Calculated properties

1. MnSc24Se24S23 (P1, #1): r²SCAN shear modulus 23 GPa, Young's modulus 60 GPa
2. Mn2NbS6 (P-31m, #162): r²SCAN+rVV10 shear modulus 22 GPa, Young's modulus 55 GPa
3. LuCuIn (P-62m, #189): r²SCAN shear modulus 48 GPa, Young's modulus 122 GPa
4. Sc2Te5O13 (P-1, #2): r²SCAN+D4 shear modulus 38 GPa, Young's modulus 91 GPa